hafnium oxide with a crystalline MgZr overlayer, interfacial oxygen 2 nm⁻²; r2SCAN (remark: a learned potential made the glass; this method failed its lab check); effective work function: 3.411 eV
hafnium oxide with a crystalline Mo$_3$TaN$_4$ overlayer, interfacial oxygen 2 nm⁻²; r2SCAN (remark: a learned potential made the glass; this method failed its lab check); effective work function: 4.224 eV
zirconia with a crystalline tantalum nitride overlayer; r2SCAN (remark: a learned potential made the glass; this method failed its lab check); effective work function: 4.258 eV
silica with a calcium overlayer; r2SCAN (remark: a learned potential made the glass); effective work function: 3.019 eV; work function of the parted electrode: 2.772 eV